DFT results

Crystal	Symmetry	Case	Functional	Near-Fermi-level density of states (DOS, window half-width ≈ 0.4 eV) [states/eV per atom]
rhombohedral Li5Tl2	#166	Ag-on-Tl substitution, 1 in 8	r²SCAN	0.327
rhombohedral Al5Mo	#167	Pt-on-Mo substitution, 1 in 8	MS-B86bl	0.302